With SevenNet-0 (machine-learned potential), we obtain for Nb₃TaCN₃ (#25) a B0 of 306 GPa.